Simulation summary

Task: estimate the r2SCAN+rVV10 result for monoclinic C15H17NO (#4).
Answer: ΔEf -0.04 eV per atom